First-principles data

ordered Hf0.5Zr1.5Al (P-3m1) by PET-OMAD-S (machine-learned potential) → atomic volume 19.8 Å3/atom
Sc2ZrAlC (P4/mmm) by DFT-PBEsol → atomic volume 17.8 Å3/atom